At the SevenNet-l3i5 (machine-learned potential) level, ordered Zn0.75Cd0.25O (Pm-3m) (remark: doubtful: the cell and its end members may not have kept one structure) shows a mixing enthalpy with respect to Fm-3m CdO and Fm-3m ZnO of 88.43 meV/atom.